Calculations on YGaN2 in P-4m2 with HSE06@PBE yield a computed smallest direct gap of 2.870 eV.

With HSE06, we obtain for Ca₄N₂HCl in R3̄m a computed smallest direct gap of 3.274 eV, a shear modulus (Hill average) of 40.32 GPa, a Young's modulus (Hill average) of 98.18 GPa, an elastic constant C11 of 138.8 GPa, an elastic constant C12 of 36.63 GPa and an elastic constant C13 of 23.06 GPa.

With HSE06, we obtain for RbInTe2 in I4/mcm a computed smallest direct gap of 2.157 eV.

With HSE06+D3(BJ), we obtain for PtS₂ in R3̄m (-2.4% biaxial strain in the (0001) plane) a computed smallest direct gap of 1.854 eV.

With PBEsol, we obtain for MgZnS₂ in P3m1 a computed smallest direct gap of 2.385 eV.

With HSE06, we obtain for SrZrO3 in R3c a computed smallest direct gap of 5.492 eV.

With GW (G₀W₀@HSE06), we obtain for Ba₄Te₃S in Pm3̄m a computed smallest direct gap of 3.075 eV.

Calculations on Mg₃HgO₄ in P4̄3m with DD-PBE0 yield a computed smallest direct gap of 3.170 eV.